r2SCAN meta-GGA gives La4Rh3Zn in Pmm2 a bulk modulus of 66 GPa.